{"compound": "InGaSSe", "space_group": "P3m1, no. 156", "system": "two-dimensional structure, 1-layer", "method": "LDA", "remark": "doubtful", "CBM depth below vacuum [eV]": 4.74}
{"compound": "PbSiGe₂", "space_group": "P3m1, no. 156", "method": "LDA", "DOS within ~0.2 eV of EF [states/eV per atom]": 0.164}
{"compound": "rutile SnO₂", "system": "(100) surface plane, 12.1 Å thick layer", "method": "r2SCAN", "surface energy σ [J m-2]": 1.48}
{"compound": "CaMgGe₂Si₂", "space_group": "R3m, no. 160", "system": "(112̄0) surface plane, 7.7 Å thick layer", "method": "PBEsol", "remark": "doubtful: the gap is so narrow that the bands may be crossed or inverted", "computed bandgap [eV]": 0.04}
{"compound": "ScTi₃N₄", "space_group": "R3̄m, no. 166", "method": "r2SCAN+D3(BJ)-ATM", "formation energy [eV atom⁻¹]": -2.07}
{"compound": "vacancy-ordered double perovskite Rb2TiCl6", "space_group": "Fm-3m", "system": "(111) surface, 17.1 Å film", "method": "LDA", "CBM depth below vacuum [eV]": 4.75}
{"compound": "InAlAsP", "space_group": "P3m1", "system": "(11-20) surface, 4.1 Å film", "method": "PBEsol", "VBM depth below vacuum [eV]": 5.55}
{"compound": "Cd₃HgCl₅Br₃", "space_group": "Cm, no. 8", "system": "two-dimensional structure, 2-layer slab", "method": "PBE+D3(BJ)", "energy of cleavage [J m-2]": 0.20}
{"compound": "AsP₃Nb₄O₁₆", "space_group": "P1, no. 1", "method": "LDA", "remark": "doubtful: it includes the strain energy of another functional's geometry", "formation energy referenced to the Pna21 phases of AsNbO₄ and PNbO₄ [meV/atom]": -1.733}
{"compound": "Al₂In₃GaN₆", "space_group": "Cm, no. 8", "method": "PET-MAD-S 1.6 (machine-learned potential)", "formation energy [eV atom⁻¹]": -0.70}
{"compound": "W2MoSi6", "space_group": "C222", "method": "PBEsol", "formation energy [eV atom⁻¹]": -0.45}
{"compound": "GaNO₄", "space_group": "I4̄, no. 82", "system": "Ge replacing Ga (Ge_Ga), on 1 of 4 sublattice sites", "method": "SevenNet-l3i5 (machine-learned potential)", "substitution energy E_sub [eV]": -0.27}
{"compound": "CaBi₂", "space_group": "Cmcm, no. 63", "system": "(001) surface plane, 11.3 Å thick layer", "method": "PBEsol+D3(BJ)", "remark": "doubtful: it includes the strain energy of another functional's geometry", "surface energy σ [J m-2]": 1.03}
{"compound": "In₃Ga₂P₃As₂", "space_group": "Imm2, no. 44", "system": "(010) surface plane, 6.1 Å thick layer", "method": "PBEsol", "mean nearest-neighbour distance [Å]": 2.474, "height difference between the highest and lowest nuclei in the film [Å]": 4.838, "minimum distance between any two atoms [Å]": 2.359}
{"compound": "TaNb₂C₃", "space_group": "Immm, no. 71", "system": "(001) surface plane, 9.5 Å thick layer", "method": "PET-MAD-S 1.6 (machine-learned potential)", "surface energy σ [J m-2]": 3.28}
{"compound": "anduoite (RuAs₂)", "system": "neutral O interstitial (Oᵢ), Ru-rich case, periodic cell with 24 atoms", "method": "PBEsol", "ΔEf [eV]": 0.44}
{"compound": "Zr₂Ir", "space_group": "I4/mcm, no. 140", "system": "neutral Zr-on-Ir antisite defect (Zr_Ir), Zr-rich case, periodic cell with 24 atoms", "method": "SCAN", "remark": "doubtful: it includes the strain energy of another functional's geometry", "ΔEf [eV]": 1.02}
{"compound": "Ge", "space_group": "P3̄m1, no. 164", "system": "Al substitutional (Al_Ge), on 1 of 36 sublattice sites", "method": "LAK", "remark": "doubtful: it includes the strain energy of another functional's geometry", "substitution energy E_sub [eV]": 0.36}
{"compound": "Ge₂Bi₃SbTe₈", "space_group": "Pm, no. 6", "method": "rev-vdW-DF2", "lattice parameter a [Å]": 7.527, "unit-cell parameter b [Å]": 4.343, "lattice parameter c [Å]": 14.02, "ρ [g/cm³]": 7.051, "mean nearest-neighbour distance [Å]": 3.022, "β (conventional cell) [degrees]": 100.2}
{"compound": "MgAg₂", "space_group": "Immm, no. 71", "system": "(001) surface plane, 8.8 Å thick layer", "method": "PBE+SOC", "computed bandgap [eV]": 0.00}
{"compound": "W₄NbMoC₆", "space_group": "Cm, no. 8", "method": "SevenNet-l3i5 (machine-learned potential)", "cell volume per atom [Å^3/atom]": 10.7}
{"compound": "CrSiTe₃", "system": "two-dimensional structure", "method": "PBE", "CBM depth below vacuum [eV]": 4.34}
{"compound": "In₆Se₅S", "space_group": "Cm, no. 8", "method": "MACE-MPA-0+D3(BJ) (machine-learned potential)", "bulk elastic modulus [GPa]": 28}
{"compound": "WGeSi", "space_group": "Amm2, no. 38", "method": "PBEsol", "DOS within ~0.4 eV of EF [states/eV per atom]": 0.204}
{"compound": "Pd2Se2TeS", "space_group": "P21", "method": "PBE", "remark": "doubtful: it relaxed to a cell whose proportions differ from the given one's by over 8%", "hole effective mass mh* harmonically averaged over directions [m_0]": 0.985}
{"compound": "CdHgSTe", "space_group": "P3m1, no. 156", "system": "vanadium replacing Cd, 25% V-doped, at a (0001) biaxial strain of +0.8% (ordered structure's axes)", "method": "r2SCAN", "remark": "doubtful: the moment doesn't fit the electron count, so bands are partly filled on this k-mesh", "total magnetization of the cell [Bohr magnetons]": 2.838, "maximum spin magnetic moment on a single atom [Bohr magnetons]": 2.358}
{"compound": "MnP-type NiGe", "system": "(100) surface plane, 5.4 Å thick layer", "method": "PBE", "mean nearest-neighbour distance [Å]": 2.358, "height difference between the highest and lowest nuclei in the film [Å]": 4.813, "minimum distance between any two atoms [Å]": 2.317}
{"compound": "Ag₄TiS₄", "space_group": "I4̄2m, no. 121", "system": "(100) surface plane, 11.8 Å thick layer", "method": "HSE03", "computed bandgap [eV]": 1.52}
{"compound": "CsCl-type TiRu", "system": "W replacing Ti (W_Ti), dopant: W, 25%", "method": "PBE", "remark": "doubtful", "DOS within ~0.4 eV of EF [states/eV per atom]": 0.837}
{"compound": "SiGe", "space_group": "Cmc2₁, no. 36", "system": "neutral Si vacancy defect (Vac_Si), +2.4% biaxial strain in the (101̄0) plane, 32-atom supercell", "method": "GFN1-xTB (tight binding)", "computed widest DOS gap near the Fermi level EF [eV]": 0.330, "computed electronic gap between occupied and empty levels [eV]": 0.000, "experiment": "Si0.5Ge0.5 (alloy, amorphous): optical gap = 1.43 eV (film, hydrogenated a-Si,Ge:H, about 50 at.% Ge, magnetron sputtered, Tauc plot)"}
{"compound": "Ni₃Ag₃Al₂", "space_group": "Pmm2, no. 25", "method": "LDA", "remark": "doubtful: it includes the strain energy of another functional's geometry", "formation energy [eV atom⁻¹]": -0.10}
{"compound": "InGaNAs", "system": "(112̄0) slab, film thickness ~8 Å, plane indexed on the ordered lattice, Sb replacing the outermost As atoms", "method": "HSE06", "computed bandgap [eV]": 0.99}